Within r²SCAN, zirconium diboride (ZrB2) (P6/mmm) (AlB2-type phase, under pure shear stress on (11-22) along [11-2-3]) is found to have a lowest phonon frequency on a small supercell's q-grid at shear strain γ = 14% (zone-center acoustic modes omitted, negative for an unstable mode) of 5.72 THz and a lowest phonon frequency on a small supercell's q-grid at shear strain γ = 17.5% (zone-center acoustic modes omitted, negative for an unstable mode) of 4.64 THz. Within HSE, substitutional Zr on the Al site in corundum (alumina) (ground-state structure at each charge state q) (remark: not checked against measurements) is found to have a relaxation volume in charge state 0 of 12.0 Å3. The reaction Si-C + H2O → Si-OH + H-C of one molecule with one Si-C bond in amorphous SiCN:H with a hydrogen content of 21 at.% (simulation cell Si46N32C26H28) (one bond chosen for a low TS, 1.92 Å long, coordination 2 N + 2 C at the attacked Si and 1 H + 3 Si at the leaving C, angles to the bond at that C 84°, 111°, 113°) was studied in r2SCAN on r2SCAN+rVV10 geometries (remark: barely checked against measurements; the glass is a bond-switching model; other bonds change too; this glass's gap and easiest reactions may be those of defects; probably about 0.2 eV too low, to judge by coupled cluster on molecules; the highest of 2 saddles; a higher saddle may lie on the way; counted from a lower form of the glass), where its E(TS) − E(free molecule) − E(empty glass) equals 0.67 eV. Pd2B (Pnnm) (r2SCAN structure, axes c < a < b) was studied in HSE06 + Boltzmann transport with a constant mean free path (remark: not checked against measurements), where its transverse orbital magnetoresistance Δρ/ρ at Bλ = 100 T nm (averaged over three axes) equals 0.34 %, its transverse orbital magnetoresistance Δρ/ρ at Bλ = 1000 T nm (averaged over three axes) equals 14 %, its orbital magnetoresistance with field parallel to current (average of three axes, B times mean free path = 100 T nm) equals 0.12 % and its orbital magnetoresistance with field parallel to current (average of three axes, B times mean free path = 1000 T nm) equals 5.7 %. the electron-attachment-induced fragmentation of vapor-phase TaF2 into TaF⁻ and neutral F was studied in PBE0-D3(BJ)//ωB97X-D3(BJ) (remark: not checked against measurements; a ground state's spin is unsure), where its thermodynamic threshold energy at 0 K equals 5.95 eV. the wet-etch step in which aqueous HF cleaves the Si-H bond of SiGe (modeled as the cluster Si(GeH3)(OH)2-H) (3 added explicit waters, c(etchant) = 1 mol/L, along the associative path) was studied in r2SCAN-D4/SMD//B3LYP-D4 (remark: this method missed its lab check), where its Gibbs energy of activation at 25 °C taken as the largest increase from the reactants or any preceding minimum equals 46.0 kJ/mol and its log10(k_Eyring/s⁻¹) per bond at 25 °C with 1 mol/L etchant equals 4.7. The Fe–vacancy complex (Fe_In–V_In) in bixbyite indium oxide (Ia-3) (lowest-energy structure on the migration pathway) was studied in HSE (remark: a rival form or path lies close; the supercell may bias an open shell's anisotropy; not checked against measurements), where its algebraically smallest eigenvalue of P_ij, the elastic dipole tensor, in the -3 charge state with E_F at the valence-band edge (positive if the crystal expands) equals 1.0 eV, its second-largest principal value of the elastic dipole tensor P_ij at q = -3 with the Fermi level at the valence band edge (positive sign for expansion) equals 1.5 eV and its elastic dipole tensor, max. principal value (q = -3, E_F at VBM, > 0 for expansion) equals 7.0 eV. The etch step *PtF + *F → PtF2(g) (the Pt is an adatom, and takes F from the terrace) on F-covered Pt(111) (3.7 F atoms per nm² on the terrace) (1.07 nm² supercell) was studied in r2SCAN+rVV10 (remark: not checked against measurements; its electronic state is in doubt; the open-shell product is less sure; the product is barely a minimum), where its ΔE_des of the gaseous product equals 2.39 eV. The reaction 1/2 Br2(g) → Br(surface) on initially bare Ag(100), after adsorbing 9.0 Br per nm² (1.33 nm² cell) was studied in r2SCAN+rVV10 (remark: this method missed its lab check; a rebuilt layer, which a real surface needn't reach), where its mean energy of reaction for building up this coverage from zero equals -1.59 eV and its mean ΔE_rxn from 6.0 nm⁻² up to this coverage equals -0.68 eV. the reaction cyclo[CH2CHCHCHCHCH]* → C6H6* + H* on Si-terminated TiSi(210) (axes b < c < a) was studied in optB88-vdW//rev-vdW-DF2 (remark: not checked against measurements), where its reaction energy relative to isolated adsorbed species, without coadsorbate interactions equals -0.59 eV. SrIn2 (P63/mmc) (r2SCAN structure) was studied in r2SCAN+SOC, where its Sharvin conductance per unit area through the (0001) plane equals 0.0437 ×10¹⁵ S/m², its Sharvin conductance per unit area through the (10-10) plane equals 0.0763 ×10¹⁵ S/m², its Sharvin conductance per unit area through the (11-20) plane equals 0.0769 ×10¹⁵ S/m² and its Sharvin conductance per unit area through the (10-11) plane equals 0.0708 ×10¹⁵ S/m². Within r²SCAN, wurtzite Al0.75Sc0.25N with Zn on 8.33% of the cation sites and Zr on 8.33% of the cation sites (stress-free, one quasi-random Al28Sc12Zr4Zn4N48 cell) is found to have a low-frequency dielectric constant for E ⊥ c, clamped cell of 10.12 and a static k value along c at fixed strain of 14.33. Within HSE, the F–F complex (F_C–F_i) in 4H-silicon carbide (ground-state structure at each charge state q) (remark: not checked against measurements) is found to have a CTL (+1/0) referenced to the valence band edge, cell volume changed hydrostatically by -1.5% of 2.650 eV, a CTL (+1/0) referenced to the valence band edge, cell volume changed hydrostatically by +1.5% of 2.613 eV, a CTL (+1/0) referenced to the valence band edge, -2% in-plane biaxial strain on (001) of 2.541 eV, a CTL (+1/0) referenced to the valence band edge, +2% in-plane biaxial strain on (001) of 2.508 eV, a defect level E(+1/0) − E_v in the most stable orientation, uniaxially stressed along [100] to -1% strain of 2.596 eV and a defect level E(+1/0) − E_v in the most stable orientation, uniaxially stressed along [100] to +1% strain of 2.608 eV. Ga at the Σ7 (321)[-111] symmetric tilt grain boundary in fcc Al (one solute atom per 1.19 nm²) was studied in GGA-PBEsol (remark: only its sign in r2SCAN was checked against measurements), where its Rice-Wang strengthening energy per solute atom (positive = strengthening, negative = embrittling), solute in its most stable site on either fracture surface equals -0.23 eV. Within RPBE//rev-vdW-DF2, the reaction CH3NHC* → CH3NC* + H* on Mo(110) is found to have an E_a from the adsorbed reactant of 1.07 eV. Within HSE, Mn on Ge's site in zinc-blende GeSi (F-43m) (remark: this method missed its lab check on levels) is found to have a zero-phonon line (ZPL) for electron capture at q = 0 of 0.64 eV. gaseous CoH(chd) (name: (1,3-cyclohexadiene)hydridocobalt) was studied in ωB97M-V//ωB97X-D3(BJ) (remark: a ground state's spin is unsure; spin-contaminated), where its negative-ion energy change on relaxing from the neutral's geometry equals -0.22 eV. The reaction N-H* + Ru(EtCp)2 → N-Ru(EtCp)* + EtCpH (Ru(EtCp)2 = bis(ethylcyclopentadienyl)ruthenium) at a full inhibitor layer of butylamine (bound by BuNH2 → C4H11N*; 1.7 per nm²) on amorphous Si3N4, surface groups: 4.3 NH2/nm² + 4.3 NH/nm² (1.16 nm² slab cell, gas phase at 10 Pa) was studied in transition-state theory on ωB97M-V//r2SCAN+rVV10 (remark: not checked against measurements; an unconfirmed saddle; its edge-sharing tetrahedra may be unusually reactive; one patch of a glass that a learned potential made; the slab has a lower form; with estimated vibrations), where its log10 of the site-normalized net reaction rate in s⁻¹ at 150 °C, with competing channels neglected equals -23.5, its log10 of the site-normalized net reaction rate in s⁻¹ at 250 °C, with competing channels neglected equals -19.1 and its log10 of the site-normalized net reaction rate in s⁻¹ at 350 °C, with competing channels neglected equals -16.2. the gas-phase dissociative ionization e⁻ + Ta(NtBu)(NH2)3 → Ta(NH2)3⁺ + NtBu + 2 e⁻ was studied in ωB97M-V//ωB97X-D3(BJ) (remark: not checked against measurements), where its thermodynamic threshold energy at 0 K equals 11.69 eV. Within LAK on r2SCAN geometries, an O atom (bonded to 2 In, 1 Ga and 1 Zn at 1.86 to 2.24 Å) in non-crystalline In–Ga–Zn oxide with [In]:[Ga]:[Zn] = 3:1:1 (defect-free, melt-quenched sample 2) (remark: such values missed their lab check; a learned potential made the glass) is found to have a NQCC C_Q for ¹⁷O of -2.23 MHz. Within r²SCAN, the silicon adatom on the hafnium/silicon-terminated (001) face of C49-type HfSi2 (bulk-truncated surface) (remark: not checked against measurements; uses lower magnetic states in which it wasn't relaxed; this ideal face wouldn't be stable in equilibrium) is found to have a Vineyard attempt frequency along [100] of 11 THz and a modulus of the imaginary normal-mode frequency at the saddle-point configuration, jump along [100] of 2.1 THz. Within rev-vdW-DF2 with HSE06 band edges, P on Zr's site in HfZrO4 (P21) (an ordered alloy, with the pure elements as reservoirs) (remark: not checked against measurements) is found to have a formation energy with the Fermi level at midgap of 6.98 eV and an energetically most favorable charge state, Fermi level halfway between VBM and CBM of 1 e. Within r2SCAN+rVV10, t-HfO2:La (P42/nmc) with 18.8% La on the cation sublattice and 4.69% charge-compensating V_O on the O sublattice (no applied stress, one SQS realization with cell contents Hf26La6O61) (remark: not checked against measurements; the tetragonal cell is distorted, and is tetragonal only on average) is found to have a computed band gap (counting any defect levels) of 4.37 eV. Within PBEsol (partly with r2SCAN force constants) + T-matrix and Boltzmann transport, substitutional La on the Hf site in m-hafnium oxide (-1 charge state, 1 × 10²⁰ defects per cm³, excluding scattering by free carriers, isotropic average) (remark: the same calculation in r2SCAN missed its lab check on dopants that give free carriers; the defect's scattering is probably a little low; the host's anharmonic force constants fit less well than usual) is found to have a lattice thermal conductivity κ_L at 200 K of 16.7 W m-1 K-1, a lattice thermal conductivity κ_L at 400 K of 8.46 W m-1 K-1 and a lattice thermal conductivity κ_L at 600 K of 5.86 W m-1 K-1.